Simulation summary

bare Ru(0001) versus amorphous HfO2 with 6.7 OH per nm², initial uptake of HfI4 after the inhibitor butanal (100 Pa; a full layer wherever it stays), precursor at 10 Pa by transition-state theory on rev-vdW-DF2//r2SCAN+rVV10 (no better than guessing on published processes) (remark: this method missed its lab check on sticking probabilities; first steps on ideal surfaces, not a film's selectivity; one patch of a glass that a learned potential made; this approach missed its lab check on selectivity; uptake on HfO2 is rough; uptake on Ru(0001) is rough) => log10 of the uptake rate on Ru(0001) over that on HfO2 (150 °C) -4.5, log10 of the uptake rate on Ru(0001) over that on HfO2 (250 °C) -4.8, log10 of the uptake rate on Ru(0001) over that on HfO2 (350 °C) -4.9